When tetragonal RhSbO4 (space group I4_1md, #109) is calculated with DFT-r2SCAN, the strongest infrared line is 663 cm-1, the strongest infrared line's intensity is 1603 km/mol, the total infrared intensity is 3604 km/mol and the highest polar longitudinal frequency is 772 cm-1. When triclinic Li3Nb4O12 (space group P1, #1) is calculated with r2SCAN and HSE06, the strongest infrared line is 552 cm-1, the strongest infrared line's intensity is 4812 km/mol, the total infrared intensity is 31615 km/mol and the highest polar longitudinal frequency is 918 cm-1. We ran r2SCAN+rVV10 and r2SCAN on monoclinic SiTeS (space group P2_1/c, #14) and found that its strongest infrared line is 427 cm-1, its strongest infrared line's intensity is 394 km/mol, its total infrared intensity is 964 km/mol and its highest polar longitudinal frequency is 573 cm-1. We ran r2SCAN+rVV10 and r2SCAN on orthorhombic Sr2ZnAsP (space group Cmc2_1, #36) and found that its strongest infrared line is 250 cm-1, its strongest infrared line's intensity is 467 km/mol, its total infrared intensity is 1825 km/mol and its highest polar longitudinal frequency is 295 cm-1. We ran r2SCAN+U and HSE06 on monoclinic NaCr3O8 (space group C2/m, #12) and found that its strongest infrared line is 806 cm-1, its strongest infrared line's intensity is 3509 km/mol, its total infrared intensity is 9758 km/mol and its highest polar longitudinal frequency is 1066 cm-1. When alpha-MnSe (space group Fm-3m) is calculated with r2SCAN and HSE06, the strongest infrared line is 134 cm-1, the strongest infrared line's intensity is 685 km/mol, the total infrared intensity is 685 km/mol and the highest polar longitudinal frequency is 232 cm-1. When monoclinic Ca2MgMoO6 (space group P2_1/c, #14) is calculated with DFT-r2SCAN, the strongest infrared line is 339 cm-1, the strongest infrared line's intensity is 1171 km/mol, the total infrared intensity is 11183 km/mol and the highest polar longitudinal frequency is 774 cm-1. We ran r2SCAN+rVV10 and r2SCAN on monoclinic zirconium trisulfide (ZrS3) (space group P2_1/m, #11) and found that its strongest infrared line is 242 cm-1, its strongest infrared line's intensity is 683 km/mol, its total infrared intensity is 1050 km/mol and its highest polar longitudinal frequency is 537 cm-1. When Ti3Pt4Bi2Sb2 (space group I-42m) is calculated with DFT-r2SCAN, the strongest infrared line is 228 cm-1, the strongest infrared line's intensity is 757 km/mol, the total infrared intensity is 2205 km/mol and the highest polar longitudinal frequency is 264 cm-1. When tetragonal Zr3Ni4Bi2Sb2 (space group I-42m, #121) is calculated with DFT-r2SCAN, the strongest infrared line is 236 cm-1, the strongest infrared line's intensity is 726 km/mol, the total infrared intensity is 2568 km/mol and the highest polar longitudinal frequency is 249 cm-1. When triclinic La(H2PO2)3·H2O (space group P-1, #2) is calculated with r2SCAN+rVV10 and r2SCAN, the strongest infrared line is 3359 cm-1, the strongest infrared line's intensity is 1656 km/mol, the total infrared intensity is 11204 km/mol and the highest polar longitudinal frequency is 3535 cm-1. When orthorhombic CaGa2Te4 (space group Cccm, #66) is calculated with r2SCAN+rVV10 and r2SCAN, the strongest infrared line is 181 cm-1, the strongest infrared line's intensity is 428 km/mol, the total infrared intensity is 1673 km/mol and the highest polar longitudinal frequency is 225 cm-1. When monoclinic GeSiSe3 (space group C2/m, #12) is calculated with r2SCAN+rVV10 and r2SCAN, the strongest infrared line is 328 cm-1, the strongest infrared line's intensity is 421 km/mol, the total infrared intensity is 1375 km/mol and the highest polar longitudinal frequency is 496 cm-1. We ran r2SCAN+U and HSE06 on fredrikssonite (Mg2MnO2(BO3)) and found that its strongest infrared line is 1262 cm-1, its strongest infrared line's intensity is 1261 km/mol, its total infrared intensity is 6780 km/mol and its highest polar longitudinal frequency is 1371 cm-1. We ran r2SCAN+rVV10 and r2SCAN on tetragonal indium(III) selenide (In2Se3) (space group I4_1md, #109) and found that its strongest infrared line is 163 cm-1, its strongest infrared line's intensity is 256 km/mol, its total infrared intensity is 730 km/mol and its highest polar longitudinal frequency is 255 cm-1. When zircon-type samarium arsenate is calculated with DFT-r2SCAN, the strongest infrared line is 786 cm-1, the strongest infrared line's intensity is 1680 km/mol, the total infrared intensity is 4032 km/mol and the highest polar longitudinal frequency is 926 cm-1. When rhombohedral Mg4ZnSe5 (space group R3m, #160) is calculated with r2SCAN+rVV10 and r2SCAN, the strongest infrared line is 282 cm-1, the strongest infrared line's intensity is 758 km/mol, the total infrared intensity is 2617 km/mol and the highest polar longitudinal frequency is 348 cm-1. We ran r2SCAN+U and HSE06 on monoclinic LaTiSiO5 (space group C2/c, #15) and found that its strongest infrared line is 574 cm-1, its strongest infrared line's intensity is 1556 km/mol, its total infrared intensity is 7746 km/mol and its highest polar longitudinal frequency is 982 cm-1. When Nb2RuPtSn2 (space group I-42d) is calculated with DFT-r2SCAN, the strongest infrared line is 235 cm-1, the strongest infrared line's intensity is 1043 km/mol, the total infrared intensity is 3402 km/mol and the highest polar longitudinal frequency is 267 cm-1. When triclinic IrSi3P2 (space group P1, #1) is calculated with DFT-r2SCAN, the strongest infrared line is 481 cm-1, the strongest infrared line's intensity is 203 km/mol, the total infrared intensity is 1587 km/mol and the highest polar longitudinal frequency is 555 cm-1. We ran DFT-r2SCAN on triclinic BaY2Si2O7F2 (space group P-1, #2) and found that its strongest infrared line is 874 cm-1, its strongest infrared line's intensity is 1073 km/mol, its total infrared intensity is 9062 km/mol and its highest polar longitudinal frequency is 1080 cm-1. When Sr2MnGe2O7 (space group P-421m) is calculated with r2SCAN+U and HSE06, the strongest infrared line is 309 cm-1, the strongest infrared line's intensity is 1296 km/mol, the total infrared intensity is 5889 km/mol and the highest polar longitudinal frequency is 867 cm-1. We ran r2SCAN+rVV10 and r2SCAN on orthorhombic Hg2BeTe3 (space group Cmc2_1, #36) and found that its strongest infrared line is 426 cm-1, its strongest infrared line's intensity is 302 km/mol, its total infrared intensity is 1292 km/mol and its highest polar longitudinal frequency is 450 cm-1. We ran DFT-r2SCAN on orthorhombic palladium tetrafluoride (PdF4) (space group Fdd2, #43) and found that its strongest infrared line is 542 cm-1, its strongest infrared line's intensity is 308 km/mol, its total infrared intensity is 900 km/mol and its highest polar longitudinal frequency is 687 cm-1. When CsVCl3 (space group P63/mmc) is calculated with r2SCAN+U+rVV10 and HSE06, the strongest infrared line is 255 cm-1, the strongest infrared line's intensity is 184 km/mol, the total infrared intensity is 455 km/mol and the highest polar longitudinal frequency is 324 cm-1. We ran r2SCAN+rVV10 and r2SCAN on Cs3Bi2Br9 (space group P-3m1) and found that its strongest infrared line is 131 cm-1, its strongest infrared line's intensity is 685 km/mol, its total infrared intensity is 1674 km/mol and its highest polar longitudinal frequency is 190 cm-1. When hafnium nickel tin half-Heusler is calculated with DFT-r2SCAN, the strongest infrared line is 228 cm-1, the strongest infrared line's intensity is 770 km/mol, the total infrared intensity is 830 km/mol and the highest polar longitudinal frequency is 254 cm-1. When trigonal Sr2LaF7 (space group P3m1, #156) is calculated with DFT-r2SCAN, the strongest infrared line is 174 cm-1, the strongest infrared line's intensity is 799 km/mol, the total infrared intensity is 2573 km/mol and the highest polar longitudinal frequency is 447 cm-1. When rhombohedral tricalcium silicate is calculated with DFT-r2SCAN, the strongest infrared line is 939 cm-1, the strongest infrared line's intensity is 789 km/mol, the total infrared intensity is 5907 km/mol and the highest polar longitudinal frequency is 996 cm-1. We ran r2SCAN+rVV10 and r2SCAN on monoclinic Ba6TeSe3S2 (space group C2/m, #12) and found that its strongest infrared line is 143 cm-1, its strongest infrared line's intensity is 419 km/mol, its total infrared intensity is 2945 km/mol and its highest polar longitudinal frequency is 216 cm-1. When orthorhombic Cs2Te3 (space group Cmc2_1, #36) is calculated with r2SCAN+rVV10 and r2SCAN, the strongest infrared line is 147 cm-1, the strongest infrared line's intensity is 190 km/mol, the total infrared intensity is 390 km/mol and the highest polar longitudinal frequency is 167 cm-1. We ran DFT-r2SCAN on monoclinic Li2WO3(TeO3) (space group P2_1/c, #14) and found that its strongest infrared line is 643 cm-1, its strongest infrared line's intensity is 766 km/mol, its total infrared intensity is 7531 km/mol and its highest polar longitudinal frequency is 961 cm-1.